Computed values

formula; symmetry; experimental value; method; remark; result
trigonal titanium(II) bromide; P3̄m1, trigonal; a = 3.629, c = 6.492 Å (CdI2 type); AM05; it relaxed far from the starting structure; "cell length a 3.422 angstrom; lattice parameter c 10.509 angstrom"
B1 lithium fluoride; -; C44 = 63.64 GPa (NaCl type, single crystal, 298 K); RPBE; -; "c33 87.5 GPa; c44 56.4 GPa; c66 56.4 GPa"